Simulation summary

Formula  System  Method  Remark  Result
AlF overlayer on RhAl(110) with both Al and Rh exposed  A = 1.01 nm²  rev-vdW-DF2  not checked against measurements; the surface itself rearranges; at best metastable in rev-vdW-DF2  mean adsorption energy per adsorbate at 13.8 per nm² (negative values mean binding) -2.12 eV
an adlayer of PF3 on Ru(0001)  1.02 nm² cell  optB88-vdW//rev-vdW-DF2  -  mean adsorption energy per adsorbate at 1.0 per nm² (negative values mean binding) -1.80 eV; mean adsorption energy per adsorbate at 2.0 per nm² (negative values mean binding) -1.81 eV; mean adsorption energy per adsorbate at 2.9 per nm² (negative values mean binding) -1.83 eV; mean adsorption energy per adsorbate at 3.9 per nm² (negative values mean binding) -1.84 eV; mean adsorption energy per adsorbate at 4.9 per nm² (negative values mean binding) -1.67 eV; mean adsorption energy per adsorbate at 5.9 per nm² (negative values mean binding) -1.47 eV
adlayer of C₆H₆ on Al-terminated γ-TiAl(110)  A = 1.37 nm²  rev-vdW-DF2  not checked against measurements  mean adsorption energy per adsorbate at 0.7 per nm² (negative values mean binding) -0.48 eV; mean adsorption energy per adsorbate at 1.5 per nm² (negative values mean binding) -0.48 eV; mean adsorption energy per adsorbate at 2.2 per nm² (negative values mean binding) -0.47 eV; mean adsorption energy per adsorbate at 2.9 per nm² (negative values mean binding) -0.49 eV
CH₃ overlayer on NiAl(110) with both Al and Ni exposed  A = 0.94 nm²  rev-vdW-DF2  not checked against measurements; a forced packing, past saturation  mean adsorption energy per adsorbate at 11.7 per nm² (negative values mean binding) -1.34 eV
θ-CuAl₂(001) slab with Al termination and a CO adsorbate layer  A = 1.46 nm²  r2SCAN+rVV10//rev-vdW-DF2  not checked against measurements; the surface itself rearranges; at best metastable in rev-vdW-DF2; may be too high, as it was run without spin  mean adsorption energy per adsorbate at 11.6 per nm² (negative values mean binding) -1.00 eV
adsorbed NH₃ on the (211) surface of rhodium  A = 1.07 nm²  rev-vdW-DF2  -  mean adsorption energy per adsorbate at 0.9 per nm² (negative values mean binding) -1.21 eV; mean adsorption energy per adsorbate at 3.7 per nm² (negative values mean binding) -1.02 eV; mean adsorption energy per adsorbate at 5.6 per nm² (negative values mean binding) -0.85 eV; mean adsorption energy per adsorbate at 7.5 per nm² (negative values mean binding) -0.70 eV
NO overlayer on TiN(100) with both N and Ti exposed  A = 1.07 nm²  r2SCAN+rVV10//rev-vdW-DF2  not checked against measurements; a forced packing, past saturation  mean adsorption energy per adsorbate at 17.7 per nm² (negative values mean binding) -1.15 eV
adsorbed CH₂CHCHCH₂ on the (211) surface of iridium  A = 1.09 nm²  RPBE//rev-vdW-DF2  a forced packing, past saturation  mean adsorption energy per adsorbate at 4.6 per nm² (negative values mean binding) -0.04 eV; mean adsorption energy per adsorbate at 5.5 per nm² (negative values mean binding) 0.70 eV
an adlayer of N(CH3)3 on Al-terminated Al3Ti(110)  1.4 nm² cell  optB88-vdW//rev-vdW-DF2  not checked against measurements; at best metastable in rev-vdW-DF2  mean adsorption energy per adsorbate at 2.9 per nm² (negative values mean binding) -0.86 eV
adsorbed CH₃ on the (111) surface of nickel  A = 0.85 nm²  r2SCAN+rVV10//rev-vdW-DF2  not checked against measurements  mean adsorption energy per adsorbate at 9.4 per nm² (negative values mean binding) -1.79 eV; mean adsorption energy per adsorbate at 10.6 per nm² (negative values mean binding) -1.59 eV
an adlayer of NH3 on Cu(111)  0.9 nm² cell  optB88-vdW//rev-vdW-DF2  -  mean adsorption energy per adsorbate at 1.1 per nm² (negative values mean binding) -0.68 eV; mean adsorption energy per adsorbate at 2.2 per nm² (negative values mean binding) -0.60 eV; mean adsorption energy per adsorbate at 3.3 per nm² (negative values mean binding) -0.52 eV; mean adsorption energy per adsorbate at 4.4 per nm² (negative values mean binding) -0.48 eV; mean adsorption energy per adsorbate at 6.7 per nm² (negative values mean binding) -0.32 eV
an adlayer of CH3 on Si-terminated HfSi(210) (axes b < c < a)  1.07 nm² cell  RPBE//rev-vdW-DF2  not checked against measurements  mean adsorption energy per adsorbate at 10.3 per nm² (negative values mean binding) -1.00 eV; mean adsorption energy per adsorbate at 11.2 per nm² (negative values mean binding) -0.91 eV
Zn adlayer on the Co(0001) surface  A = 0.85 nm²  RPBE//rev-vdW-DF2  not checked against measurements  mean adsorption energy per adsorbate at 1.2 per nm² (negative values mean binding) -0.96 eV; mean adsorption energy per adsorbate at 11.8 per nm² (negative values mean binding) -1.08 eV; mean adsorption energy per adsorbate at 14.1 per nm² (negative values mean binding) -1.09 eV; mean adsorption energy per adsorbate at 16.5 per nm² (negative values mean binding) -1.05 eV; mean adsorption energy per adsorbate at 18.8 per nm² (negative values mean binding) -1.05 eV
an adlayer of C6H6 on Mo(110)  1.75 nm² cell  RPBE//rev-vdW-DF2  not checked against measurements  mean adsorption energy per adsorbate at 0.6 per nm² (negative values mean binding) -1.01 eV; mean adsorption energy per adsorbate at 1.1 per nm² (negative values mean binding) -0.97 eV; mean adsorption energy per adsorbate at 1.7 per nm² (negative values mean binding) -0.89 eV; mean adsorption energy per adsorbate at 2.3 per nm² (negative values mean binding) -0.75 eV; mean adsorption energy per adsorbate at 2.9 per nm² (negative values mean binding) 0.00 eV
an adlayer of NH3 on Si-terminated NbSi2(10-12)  1.53 nm² cell  r2SCAN+rVV10//rev-vdW-DF2  not checked against measurements; the surface itself rearranges; at best metastable in rev-vdW-DF2  mean adsorption energy per adsorbate at 4.6 per nm² (negative values mean binding) -0.58 eV
adlayer of dmbd on Al-terminated RuAl(100)  1.61 nm² cell, dmbd: 2,3-dimethylbutadiene  RPBE//rev-vdW-DF2  not checked against measurements  mean adsorption energy per adsorbate at 0.6 per nm² (negative values mean binding) -0.88 eV; mean adsorption energy per adsorbate at 1.2 per nm² (negative values mean binding) -0.86 eV; mean adsorption energy per adsorbate at 1.9 per nm² (negative values mean binding) -0.66 eV; mean adsorption energy per adsorbate at 2.5 per nm² (negative values mean binding) -0.39 eV